Simulation summary

the reaction RhH(CO)4* → Rh(CO)4* + H* on Rh(111) by rev-vdW-DF2 (remark: it probably has a faster way to split) → d$_{TS}$(Rh-H), breaking bond 2.20 Å, ν$_{imag}$ of the transition state (magnitude, slab frozen) 262 cm^-1, q$_{ads}$(TS), net Bader charge -0.52 e, E$_{ZPE}$(TS) − E$_{ZPE}$(IS) -0.03 eV